We ran r2SCAN+rVV10 on Tl₂MnNp₂S₆ [C2/m, no. 12] and found that its volume is 27 Å³/atom.